Computed values

1. SrIrSi (Cmce): r²SCAN volume 24.2 Å³/atom
2. hexagonal RbLuSe2O6 (#186): r²SCAN volume 17.7 Å³/atom
3. Mg2HgF6 (P-31m): r²SCAN volume 12.7 Å³/atom
4. monoclinic Mn3TiP4O16 (#6): r2SCAN+U volume 11.8 Å³/atom